| formula | space group | case | functional | remark | adsorption energy E_ads of NH3 on a surface metal or metalloid cation [eV] |
|---|---|---|---|---|---|
| monoclinic FeSiO3 | C2/c | (110) face | r²SCAN+U | - | -1.00 |
| Lu3Ga5O12 | Ia-3d | (100) surface | r2SCAN | with the NH3 split | -2.71 |
| cubic Cu3Co3Te2O12 | I2_13 | (100) face | r²SCAN+U | - | -1.75 |
| orthorhombic V2O3 | Ibca | (111) face, on: cation | r²SCAN+U | - | -1.11 |
| cubic Gd2Sn2O7 | Fd-3m | (211) face | r2SCAN | with the NH3 split | -3.69 |
| Y3VO6 | R-3 | (21-34) surface | r²SCAN+U | - | -1.28 |
| rhombohedral Ba3NiO4 | R-3c | (11-20) face, on: cation | r2SCAN | with the NH3 split | -0.97 |
| rhombohedral InCrO3 | R3c | (11-20) face, on: cation | r2SCAN | - | -1.48 |